DFT results

We ran CAM-B3LYP on orthorhombic As1 Ba1 Ge1 P1 (space group I2_12_12_1) (remark: doubtful: it includes the strain energy of another functional's geometry) and found that its energy of mixing from BaGeP2 and BaGeAs2 in the I-42d structure is 5.855 meV/atom.